Q: What does ωB97M-V//PBE0-D3(BJ) give for the gas-phase reaction SbH2(NMe2) → SbH + HNMe2 (remark: not checked against measurements; the products need a change of spin)?
A: The one-step enthalpy of the transition state relative to the reactants at 298 K is 168.8 kJ/mol, the one-step Gibbs energy of the transition state relative to the reactants at 298 K and 1 bar is 170 kJ/mol, the one-step Gibbs energy of the transition state relative to the reactants at 500 K and 1 bar is 171 kJ/mol and the one-step Gibbs energy of the transition state relative to the reactants at 700 K and 1 bar is 172 kJ/mol.